Calculated properties

Within DFT (LDA), tetragonal TaHfW3 (I4mm) is found to have a formation energy of -0.03 eV atom⁻¹.
InAlGaAs2Sb (Cm) was studied in PBEsol+D3(BJ) (remark: doubtful: it includes the strain energy of another functional's geometry), where its formation energy equals -0.11 eV atom⁻¹.
Within BEEF-vdW, tetragonal LaHfPd2 (P4/mmm) is found to have a formation energy of -0.67 eV atom⁻¹.
tetragonal BaNbNO2 (P4mm) was studied in DFT (PBEsol), where its formation energy equals -2.36 eV atom⁻¹.
hexagonal lanthanum scandate (LaScO3) (P-6m2) was studied in hybrid DFT (HSE06), where its formation energy equals -3.38 eV atom⁻¹.
monoclinic NiAu2F8 (C2/m) was studied in r2SCAN+rVV10, where its formation energy equals -1.48 eV atom⁻¹.
orthorhombic HgZn5Se6 (C222) was studied in DFT (PBEsol), where its formation energy equals -0.58 eV atom⁻¹.
Rb3NaLiI5 (Imm2) was studied in PET-OMat-S (machine-learned potential), where its formation energy equals -1.47 eV atom⁻¹.
Within DFT (PBEsol), cubic Pd2AgSb (Fm-3m) is found to have a formation energy of -0.31 eV atom⁻¹.
orthorhombic AgCuZn2 (Pmm2) was studied in hybrid DFT (HSE06) (remark: doubtful: it includes the strain energy of another functional's geometry), where its formation energy equals -0.04 eV atom⁻¹.
Ba4BiTeSBr (I-4m2) was studied in rVV10, where its formation energy equals -1.78 eV atom⁻¹.
Within rSCAN, Li2CdF6 (Fm-3m) (remark: doubtful: it includes the strain energy of another functional's geometry) is found to have a formation energy of -1.76 eV atom⁻¹.
Within DFT (LDA), tetragonal TaTi2C3 (P4/nmm) (remark: doubtful: it includes the strain energy of another functional's geometry) is found to have a formation energy of -0.87 eV atom⁻¹.
HfSeH2 (R3m) was studied in DFT (LDA), where its formation energy equals -0.94 eV atom⁻¹.
Within rVV10, rhombohedral Ge3Sc2Se2Te4 (R3m) is found to have a formation energy of -0.61 eV atom⁻¹.
triclinic Na3LiH4Te4 (P1) was studied in DFT (PBEsol), where its formation energy equals -0.36 eV atom⁻¹.
Ga3AlAsSb3 (Pmm2) was studied in DFT (PBEsol), where its formation energy equals -0.17 eV atom⁻¹.
Within MS2, CuIn (P63/mmc) (remark: doubtful: it includes the strain energy of another functional's geometry) is found to have a formation energy of 0.02 eV atom⁻¹.
Within vdW-DF-cx, orthorhombic ZrInSn (Cmcm) (remark: doubtful: it includes the strain energy of another functional's geometry) is found to have a formation energy of -0.44 eV atom⁻¹.
Within r2SCAN+rVV10+SOC, rhombohedral Na2YInI6 (R3) is found to have a formation energy of -1.54 eV atom⁻¹.
Hg4SSeTe2 (P3m1) was studied in SevenNet-l3i5 (machine-learned potential), where its formation energy equals -0.14 eV atom⁻¹.
Within optB88-vdW, tetragonal Ag2HgSe4 (I4_1/a) (remark: doubtful: it includes the strain energy of another functional's geometry) is found to have a formation energy of 0.02 eV atom⁻¹.
rhombohedral InGa3BBi5 (R3m) was studied in rMS-RPBEl, where its formation energy equals 0.26 eV atom⁻¹.
Within PET-MAD-S 1.6 (machine-learned potential), tetragonal B3N2Sb (P-4m2) is found to have a formation energy of -0.10 eV atom⁻¹.